DFT results

Th₂HgTe in Fm-3m, No. 225, element: Te by PBEsol, harmonic => lowest non-acoustic phonon frequency at Γ using the PBEsol functional (negative values denote imaginary modes) 90 cm^-1, highest zone-centre vibrational frequency in PBEsol neglecting LO–TO splitting 113 cm^-1, min ω_ph(q) over cell-doubling q (PBEsol, < 0 if imaginary) 24 cm^-1, largest imaginary phonon frequency from PBEsol (shown as negative, 0 if none) 0 cm^-1, maximum phonon frequency (PBEsol) 125 cm^-1, centroid of the PBEsol phonon density of states 76 cm^-1
Tl4PbTe3 in I4/mcm by r2SCAN+rVV10 => mass density 9.04 g/cm^3, energy above the convex hull of competing phases -27 meV/atom, atomisation energy per atom 2.90 eV per atom; vs experiment: density 9.07 g/cm³ (tetragonal, experimental density)
Gd₃Co₇Ni₂B₆ in Cmmm, No. 65 by r²SCAN => bulk modulus K 202 GPa
TaPt5Si in P4/mmm by r²SCAN => mean atomic volume 15.5 Å3/atom